Computed values

Ti-substituted Hf site at the (110) twin boundary of monoclinic-phase HfO2, substituting on the most compressed Hf site, charge 0, one solute atom per 1.15 nm² / r²SCAN (remark: not checked against measurements) / segregation energy relative to a substitutional site in bulk HfO2 (negative = favorable segregation): -0.14 eV